DFT results

r2SCAN gives Ba3SnO5 [P4/mmm] a bulk modulus K of 100 GPa.
HSE06 gives LaYV2O6 [P21/m] a computed bandgap energy of 2.8 eV.